Calculated properties

At the DD-PBE0 on HSE06 geometries level, a vacancy on the Ga sublattice (V_Ga) in monoclinic IGZO (No. 10) (Ga and Zn ordered in rows, charge 0, spin 1/2, about C1 symmetry, nucleus: In with 6 O at 2.13 to 2.22 Å, 4.74 Å from the atom with the most spin) (remark: the state is in doubt; the isotropic part lacks core polarization) shows a Fermi contact hyperfine parameter a of ¹¹⁵In of -6.95 MHz and a ¹¹⁵In anisotropic HF coupling A_aniso (A∥ = A_iso + 2A_aniso) of -0.21 MHz.